First-principles data

## TiAg [Pm3̄m, no. 221]
PBEsol+SOC results
net spin moment: 0.49 μB/atom

## Co₂Pt₂PdNi [P4mm, no. 99], +1.5% biaxial strain in (001), no Poisson relaxation
AM05 results
net spin moment: 0.93 μB/atom

## FePd4Co4 [C2/m]
hybrid DFT (HSE06) results
net spin moment: 1.43 μB/atom

## VCrPt₆ [P4/mmm, no. 123]
hybrid DFT (HSE06) results
net spin moment: 0.48 μB/atom

## Ti₃PbO [Pm3̄m, no. 221], lattice fixed to that of Ti₃SnO
DFT-PBEsol results
net spin moment: 0.40 μB/atom

## Ag₂CoGeSe₄ [Pmn2₁, no. 31], 90° spiral magnetic order
DFT-PBEsol results
net spin moment: 0.00 μB/atom

## Pt₂Co₃ [P3̄m1, no. 164]
DFT (LDA) results
net spin moment: 1.25 μB/atom

## CoNiCu [P3m1, no. 156]
PBEsol+SOC results
net spin moment: 0.69 μB/atom